We ran r²SCAN+U on Cu3Sc2AlO6 (P63/mcm) and found that its formation energy is -2.55 eV atom⁻¹.
We ran r²SCAN on rhombohedral Al1 Ga1 O3 (R32) (remark: the crystal is unstable) and found that its energy released on reaction with ice is 0.51 eV per molecule.
When tetragonal Ba1 La3 O12 Sr8 (P4/mmm) is calculated with r²SCAN, the difference in %R between polarizations (λ = 555 nm) is 1 points.
We ran G0W0@r²SCAN on α-B6O (start: r²SCAN) and found that its minimum direct G0W0 band gap (r2SCAN starting point) is 3.20 eV and its minimum direct gap minus fundamental gap from G0W0 on top of r2SCAN is 0.00 eV.
When Ba6SrYb2Al6O18 (Pnnm) is calculated with r²SCAN, the V/N is 16.0 A^3/atom.
When a (01-12) slab of rhombohedral Al6 Cu3 Sc2 Zn8 (R-3m) is calculated with GGA-PBEsol, the surface energy per unit area is 1.31 J/m2.
When rhombohedral Mo1 N8 Ti7 (R3m) is calculated with r²SCAN, the ρ_calc is 5.90 g/cm^3, the E_compound − E_competing phases is 28 meV atom⁻¹, the cohesive energy Ec is 6.53 eV atom⁻¹ and the Fermi-level density of states is 0.35 per eV per atom.
We ran r²SCAN on triclinic Ni2 Pd3 (P-1) and found that its total magnetic moment per atom is 0.56 μ_B/atom.
We ran PBEsol, with HSE06's band energies on monoclinic Ba1 Se2 (C2/c) (remark: not converged) and found that its electron transport relaxation time τe is 6 fs, its weighted electron mobility μ(m*_DOS/me)^(3/2) is 22 cm²/Vs and its ambipolar electron-hole mobility is 7.0 cm²/Vs.
We ran r²SCAN+rVV10 on Mg5Zn3Se16 (R-3) and found that its bulk elastic modulus is 62 GPa.
When the (100) surface of MgIr3O8 (Cmmm) is calculated with r²SCAN, the WF is 6.31 eV.
When a (001) slab of orthorhombic Ca1 Mg1 S8 Tm5 (Immm) is calculated with r²SCAN, the surface energy per unit area is 0.65 J/m2.
When Li5Mg2AlP4 (I-42m) is calculated with r²SCAN, of the electrons alone, at long wavelengths, the linear birefringence is 0.031 and the refractive index is 2.520.
We ran r²SCAN on a (010) slab of monoclinic Co2 O6 Ti1 (P21/c) and found that its WF is 7.24 eV.
We ran r²SCAN+rVV10 on a (010) slab of orthorhombic As2 Ga3 Ge1 Sb1 (Pmn21) and found that its surface energy per unit area is 0.70 J/m2.
We ran HSE06, on the structure from r²SCAN, of the electrons alone, at long wavelengths on CaMgMn2O4 (Pmn21) and found that its refractive index is 1.846 and its linear birefringence is 0.035.
We ran BEEF-vdW on tetragonal Ag3 As1 Nd1 (P4/nmm) and found that its V/N is 23.3 A^3/atom.
When Li2MgGa (R-3m) is calculated with r²SCAN, the calculated energy gap is 0.00 eV.
When orthorhombic Al1 As1 O4 (Cmmm) is calculated with HSE, the calculated energy gap is 3.58 eV.
When cubic Ge1 Sn18 Sr4 Zn4 (I-43m) is calculated with HSE, the calculated minimum direct energy gap is 0.34 eV.
When trigonal As2 Cu1 La1 Zn1 (P3m1) is calculated with r²SCAN, the total magnetic moment per atom is 0.00 μ_B/atom.
We ran r²SCAN on a (101) slab of tetragonal Be1 Ga2 O4 (I-42d) and found that its VBM depth below vacuum is 6.61 eV.
We ran r²SCAN on Ba2Ni3N2 (Cmce) and found that its bulk elastic modulus is 81 GPa.
We ran HSE on HgZn3Se2S2 (Fmm2) and found that its total magnetic moment per atom is 0.00 μ_B/atom.